First-principles data

Q: What does r²SCAN give for the (001) surface of rock-salt SiC (Fm-3m) (4.1 Å film) (remark: doubtful: it includes the strain energy of another functional's geometry)?
A: The surface energy σ is 1.57 J/m2.
As measured, SiC (phase not stated) has a mean surface energy of 2.8 J/m² (ceramic).

Q: What does PBEsol give for Fe3NiB2 (Fmm2)?
A: The ΔEf is -0.34 eV/atom.